Computed values

| Compound | Theory | log₁₀(p/cm⁻³) | Acceptor binding energy [eV] | log10 of the compensating charge concentration in cm⁻³ | Chemical-potential supersaturation [eV] |
|---|---|---|---|---|---|
| CdTe with 50% ZnTe, doped with 10^20.7 cm⁻³ Li, grown at 1000 °C with anion share 1 | VASP (PBEsol) | 20.24 | 0.0472 | 19.75 | -0.0969 |